Simulation summary

Compound; Symmetry; System; Functional; Result
MgIrGe; P-62m; Mössbauer hyperfine parameters of 193Ir; r2SCAN; isomer shift against Ir metal (Ir) -0.14 mm/s
Y5Zn4In; P4/mmm; -; r2SCAN; resistivity times mean free path along worst axis 27.2 ×10⁻¹⁶ Ω m²
Ca3Zn3In; C2/m; -; r2SCAN; "reflectance (450 nm) 56 %; reflectance (550 nm) 62 %; reflectance (633 nm) 68 %; reflectance (650 nm) 68 %"
C15H13Br3N2O3; P-1; -; r2SCAN+rVV10; nearest neighbours (C–Br) 1.90 Å